DFT results

compound	symmetry	case	method	remark	ω_max(Γ) [cm-1]	measured
A15 V3Ge	Pm-3n	-	PET-OMAD-S (machine-learned potential)	without LO-TO splitting	266	-
rutile SnO2	P42/mnm, no. 136	starting from orthorhombic Pnnm	DFT (PBEsol)	without LO-TO splitting	733	highest zone-centre phonon 782 cm⁻¹ (rutile, single crystal, B2g, Raman active)
TaNbWC3	I4mm	-	PET-OMAD-S (machine-learned potential)	without LO-TO splitting	664	-
FeSi-type PtGa	-	-	DFT (PBEsol)	without LO-TO splitting	229	-